Simulation summary

[MS2] cubic PbTiO3 (space group Pm-3m), started as Pmmm: total energy with respect to the Pm-3m structure = 0.00 meV per atom
[r2SCAN] SnBiSbTe4, sheet: calculated Eg (direct) = 0.927 eV